| Crystal | Case | Method | Remark | Result |
|---|---|---|---|---|
| surface reaction N(CH3)3_ads → CH3N(CH2)CH3_ads + H_ads on single-crystal Rh(111) | - | optB88-vdW//rev-vdW-DF2 | not checked against measurements | reaction energy at infinite separation of the adsorbed species -0.07 eV |
| decomposition AlHI* → AlH* + I* over Al-terminated γ-TiAl(110) | - | r2SCAN+rVV10//rev-vdW-DF2 | this method puts whole depositions too far uphill; the slab's lower magnetic state isn't used | reaction energy at infinite separation of the adsorbed species 0.13 eV |
| HCHO* → CH2* + O* on Co/Si-terminated CoSi(100) | - | RPBE//rev-vdW-DF2 | not checked against measurements | reaction energy at infinite separation of the adsorbed species -0.39 eV |
| amorphous Al2O3 with 7.2×10¹⁴ OH/cm² | reaction Si2H6 → SiH2(SiH3)* + H*, 1.11 nm² cell | HSE06-D3(BJ)//r2SCAN+rVV10 | not checked against measurements; a product has no bond to the surface, and might desorb; one patch of a glass that a learned potential made; the slab has a lower form | energy of the adsorbed products relative to the separated reactants -0.30 eV |
| amorphous HfO2 with 6.7 OH per nm² | reaction OH* + imidazole → N2C3H3* + H2O, 1.19 nm² cell | ωB97M-V//r2SCAN+rVV10 | not checked against measurements; one patch of a glass that a learned potential made; other bonds change too | net reaction energy with reactants and products at infinite separation 0.96 eV; energy of desorption of the volatile product 1.95 eV |
| CCHCCHC* → CCHC* + CHC* on Ru(0001) | - | rev-vdW-DF2 | not checked against measurements | reaction energy at infinite separation of the adsorbed species 0.12 eV |
| clean (100)-oriented TiN surface | reaction AlMe2(OiPr) → C5H12AlO* + H* (by C-H scission, on the surface's metal atoms; AlMe2(OiPr) = isopropoxodimethylaluminium), 1.16 nm² cell | optB88-vdW//r2SCAN+rVV10 | not checked against measurements | energy of the adsorbed products relative to the separated reactants -1.50 eV |
| adsorbed NH3 + adsorbed Cl → adsorbed NH2 + adsorbed HCl on Si-terminated CoSi2(111) | - | RPBE//rev-vdW-DF2 | not checked against measurements | reaction energy at infinite separation of the adsorbed species 0.60 eV |
| clean Mo(110) | reaction MoOF4 → MoF4* + O* at a full inhibitor layer of acetylacetone (enol) (bound by Hacac → C5H7O2* + ½ H2; 3.3 per nm²), 1.54 nm² cell | r2SCAN+rVV10 | not checked against measurements | energy of the adsorbed products relative to the separated reactants -0.43 eV |
| the reaction Al(C2H5)3F* → Al(C2H5)3* + F* on Al-terminated Al3Ta(110) | - | optB88-vdW//rev-vdW-DF2 | this method puts whole depositions too far uphill | reaction energy at infinite separation of the adsorbed species 0.26 eV |
| amorphous SiO2 with 4.1×10¹⁴ OH/cm² | reaction [C2F3O2]* + Hf(NMe2)4 → NMe2* + [C2F3O2]Hf(NMe2)3 (Hf(NMe2)4 = tetrakis(dimethylamido)hafnium) at a full inhibitor layer of CF3COOH (bound by CF3COOH + OH* → C2O2F3* + H2O; 3.4 per nm²), 1.45 nm² cell | r2SCAN+rVV10 | not checked against measurements; one patch of a glass that a learned potential made; the by-product is still bonded; the slab has a lower form | E_rxn (isolated reactants to intermediate, byproduct retained) -1.24 eV |
| reaction Ni(iPr-amd)2* → Ni(CH3CH(CH3)NC(CH2)NCH(CH3)CH3)(iPr-amd)* + H* on Si-terminated NiSi2(111) | iPr-amd: N,N'-diisopropylacetamidinate | RPBE//rev-vdW-DF2 | this method puts whole depositions too far uphill | reaction energy at infinite separation of the adsorbed species -0.02 eV |
| SiH3CH3* → CH3* + SiH3* on the Si-terminated TiSi(210) surface (b < c < a) | - | r2SCAN+rVV10//rev-vdW-DF2 | not checked against measurements | reaction energy at infinite separation of the adsorbed species 0.38 eV |
| elementary step CHC* + * → CH* + C* on Co(0001) | - | r2SCAN+rVV10//rev-vdW-DF2 | not checked against measurements | reaction energy at infinite separation of the adsorbed species 1.23 eV |
| amorphous Si3N4 with 4.3 NH2 and 4.3 NH per nm² | reaction C5H9O2* + H2O → tBuCOOH + OH* at a full inhibitor layer of pivalic acid (bound by tBuCOOH + NH2* → C5H9O2* + NH3; 3.4 per nm²), 1.16 nm² cell | HSE06-D3(BJ)//r2SCAN+rVV10 | r2SCAN+rVV10 missed its lab check on layers' densities and losses; its edge-sharing tetrahedra may be unusually reactive; one patch of a glass that a learned potential made; the slab has a lower form | energy of the adsorbed products relative to the separated reactants -0.85 eV; net reaction energy with reactants and products at infinite separation 0.06 eV; energy of desorption of the volatile product 0.91 eV |
| the reaction HCN* → CN* + H* on N-terminated ε-TaN(10-11) | - | rev-vdW-DF2 | not checked against measurements | reaction energy at infinite separation of the adsorbed species -0.04 eV |
| splitting of surface-bound SiClF into adsorbed SiCl and one fluorine adatom on the silicon-terminated (111) face of C54-structure TiSi2 precovered with 17.6 extra silicon atoms per square nanometer | 1.36 nm² cell | RPBE//rev-vdW-DF2 | not checked against measurements; the surface itself rearranges; the layer rearranges into a lower form than its reference; an adsorbed state may be short-lived; the layer has a lower arrangement that the search missed; the search may have missed a lower arrangement of the layer | reaction energy at infinite separation of the adsorbed species 0.30 eV |
| disordered RuO2 adlayer on Ru(0001) with surface OH coverage of 3.8 per nm² (model of native RuOx on Ru) | reaction O-H* + Ru(tmm)(CO)3 → O-Ru(CO)3(tmm·H)* (Ru(tmm)(CO)3 = tricarbonyl(trimethylenemethane)ruthenium) at a full inhibitor layer of (dimethylamino)trimethylsilane (bound by SiMe3(NMe2) + H* → SiC3H9* + C2H7N; 2.5 per nm²), 1.57 nm² cell | rev-vdW-DF2//r2SCAN+rVV10 | not checked against measurements; a surface atom is drawn up, over an unknown barrier; its electronic state is in doubt; one patch of a glass that a learned potential made | energy of the adsorbed products relative to the separated reactants 0.98 eV |
| reaction Ru(chd)(CO)3* → Ru(chd)(CO)2* + CO* on Al-terminated RuAl(100) | chd: 1,3-cyclohexadiene | r2SCAN+rVV10//rev-vdW-DF2 | this method puts whole depositions too far uphill; an adsorbed state has a lower form, perhaps behind a barrier | reaction energy at infinite separation of the adsorbed species -1.35 eV |
| the reaction W(C6H6)2* + O* → W(cyclo[CCHCHCHCHCH])(C6H6)* + OH* on W(110) | - | rev-vdW-DF2 | this method puts whole depositions too far uphill | reaction energy at infinite separation of the adsorbed species -3.38 eV |
| clean Cu(111) | reaction Mo(NMe2)4 → Mo(NMe2)3* + NMe2* (Mo(NMe2)4 = tetrakis(dimethylamido)molybdenum), 0.88 nm² cell | r2SCAN+rVV10 | not checked against measurements | reaction energy from the separated reactants to the adsorbed products, with the surface annealed -1.93 eV |
| the reaction CN* → C* + N* on Ni-terminated δ-Ni2Si(100) (axes b < a < c) | - | rev-vdW-DF2 | not checked against measurements | reaction energy at infinite separation of the adsorbed species 1.45 eV |
| the reaction CH2OH* → CHOH* + H* on Ni(111) | - | r2SCAN+rVV10//rev-vdW-DF2 | not checked against measurements | reaction energy at infinite separation of the adsorbed species -0.16 eV |
| reaction Sc(MeCp)3* + H* → Sc(MeCp)2* + MeCpH* on Al/Sc-terminated Al3Sc(111) | MeCpH: 1-methylcyclopentadiene | optB88-vdW//rev-vdW-DF2 | this method puts whole depositions too far uphill | reaction energy at infinite separation of the adsorbed species 0.16 eV |